Simulation summary

Compound & Functional & Result \\
\hline
a Σ9(114) grain boundary in Cu with O in hole 1 & PET-MAD (a learned potential) & segregation energy per point defect -0.63 eV; specific grain-boundary energy 0.31 J/m^2; excess volume per unit grain boundary area 0.480 Å \\
Σ3(112) GB in Mo with S segregated to the large-volume substitutional site in a 2-fold supercell & PET-MAD (a learned potential, grain ang: 18, relaxed ang: 12) & segregation energy per point defect -0.85 eV; excess volume per unit grain boundary area 0.539 Å \\
O/Mo(110) after exposure to 30 L of O₂ at 200 K & the mean of r²SCAN and BEEF-vdW & adsorption energy of the last O atoms added -3.22 eV; mean Ead of atomic oxygen -3.78 eV \\
oxygen on +3%-strained Al_ML/Ag(111) & PET-MAD (a learned potential) & energy of adsorption of oxygen at 1/4 ML surface coverage -5.27 eV; E_ads(O) from 1/4 to 1/2 ML -5.65 eV; differential O adsorption energy from 1/2 to 1 ML -6.90 eV; ν(O–surface) at 1/4 ML coverage 303 1/cm \\
O adlayer on a monolayer Co film on the Ru(0001) substrate & the mean of r²SCAN and BEEF-vdW & energy of adsorption of oxygen at 1/4 ML surface coverage -2.98 eV; E_ads(O) from 1/4 to 1/2 ML -1.26 eV; differential O adsorption energy from 1/2 to 1 ML -2.11 eV; adsorbate-induced work function change at 1/4 ML 0.58 eV; ν(O–surface) at 1/4 ML coverage 432 1/cm; surface–subsurface layer swap energy with adsorbed O 0.27 eV per atom \\
C_i in the film of the a-Ti₀.₅₀(Si,Ge)0.50/Si₀.₅Ge₀.₅ contact stack (site 3, neighbors Ti ×1 and Ge ×2, sample #4) & DFT-r2SCAN & V_doped − V_undoped 0.934 Å³; post-dopant-removal residual energy 0.0016 eV; absolute residual volume change after dopant removal 0.087 Å³ \\
B for Si in plane 4 (site 1, with 4 Si as neighbours) at a contact of amorphous Ti0.50Si0.50 on Si, wide sample 1 & HSE06 (unrelaxed) & energy change on segregation from the bulk -0.97 eV; electron injection barrier shift 0.344 eV \\
substitutional P on Si site 1 (4 Si neighbors) in layer 2 of the a-Ti₀.₅₀(Si,Ge)0.50/Si₀.₅Ge₀.₅ contact (sample 3) & DFT-r2SCAN & V_doped − V_undoped 6.30 Å³; post-dopant-removal residual energy -0.00084 eV; absolute residual volume change after dopant removal 1.5 Å³ \\